Q: What does HSE06 give for a neutral Cd-on-Sn antisite defect (CdSn) (site 2 of 2) in CsKCdSn (Amm2) (32-atom cell) (remark: doubtful)?
A: The calculated gap between filled and empty levels is 0.137 eV.